Simulation summary

* Pb3Ge2Sn (P3m1): LDA (remark: doubtful: it relaxed to a cell whose proportions differ from the given one's by over 8%) density of states within about 0.4 eV of the Fermi level 0.263 states/eV per atom
* Y3InS6 (R3): LDA (remark: without LO-TO splitting) top optical phonon 333 cm⁻¹
* Ru2PtCuAl4 (C222): MACE-MPA-0 (machine-learned potential) volume 14.0 Å³ per atom
* Ca2SSe (P4/mmm): r2SCAN volume 24.7 Å³ per atom